- Rb3Ce2PuSe6 (C2/m): r2SCAN+rVV10 mean Bader charge (Rb) 0.79 e, mean Bader charge (Ce) 1.82 e, mean Bader charge (Pu) 1.76 e, mean Bader charge (Se) -1.29 e
- intermetallic LaMgAg₂ (Amm2): DFT-r2SCAN mean Bader charge (La) 1.39 e, mean Bader charge (Mg) 1.29 e, mean Bader charge (Ag) -1.34 e
- potassium gallium bromide K₄GaBr₇ (C2): r2SCAN+rVV10 mean Bader charge (K) 0.85 e, mean Bader charge (Ga) 1.41 e, mean Bader charge (Br) -0.69 e
- lanthanum zinc silicide La₃Zn₄Si₄ (Immm): DFT-r2SCAN mean Bader charge (La) 1.44 e, mean Bader charge (Zn) -0.21 e, mean Bader charge (Si) -0.87 e
- nickel palladium aluminum arsenide NiPd₄AlAs (P4/mmm): DFT-r2SCAN mean Bader charge (Ni) -0.01 e, mean Bader charge (Pd) -0.50 e, mean Bader charge (Al) 1.92 e, mean Bader charge (As) 0.08 e
- Ti₁₇O₂₄N₆ (C2): r2SCAN+U mean Bader charge (Ti) 2.29 e, mean Bader charge (O) -1.24 e, mean Bader charge (N) -1.54 e
- MoO3 (P6/mmm): DFT-r2SCAN mean Bader charge (Mo) 2.95 e, mean Bader charge (O) -0.98 e
- MnCo4Ga3 (R-3m): DFT-r2SCAN mean Bader charge (Mn) 0.58 e, mean Bader charge (Co) -0.33 e, mean Bader charge (Ga) 0.24 e
- intermetallic LaAuGa₃ (Cmcm): DFT-r2SCAN mean Bader charge (La) 1.55 e, mean Bader charge (Au) -1.27 e, mean Bader charge (Ga) -0.09 e
- intermetallic CaLaPd₅Ga₂ (P4/mmm): DFT-r2SCAN mean Bader charge (Ca) 1.47 e, mean Bader charge (La) 1.48 e, mean Bader charge (Pd) -0.62 e, mean Bader charge (Ga) 0.08 e
- Ca3Cr2Si4O14 (C2/c): r2SCAN+U mean Bader charge (Ca) 1.65 e, mean Bader charge (Cr) 1.89 e, mean Bader charge (Si) 3.31 e, mean Bader charge (O) -1.57 e
- intermetallic Cu₇Ag (C2/m): DFT-r2SCAN mean Bader charge (Cu) 0.03 e, mean Bader charge (Ag) -0.18 e
- (H3O)HSO4 (P212121): r2SCAN+rVV10 mean Bader charge (H) 0.68 e, mean Bader charge (S) 4.07 e, mean Bader charge (O) -1.36 e
- Cs₂H₆TeO₆Cl₂ (P2₁/c): DFT-r2SCAN mean Bader charge (Cs) 0.90 e, mean Bader charge (H) 0.61 e, mean Bader charge (Te) 3.48 e, mean Bader charge (Cl) -0.78 e, mean Bader charge (O) -1.23 e
- intermetallic RhAu₃Zn₆ (P2₁/m): DFT-r2SCAN mean Bader charge (Rh) -0.69 e, mean Bader charge (Au) -0.64 e, mean Bader charge (Zn) 0.44 e
- Ba3Au2 (R-3m): r2SCAN+rVV10 mean Bader charge (Ba) 0.95 e, mean Bader charge (Au) -1.42 e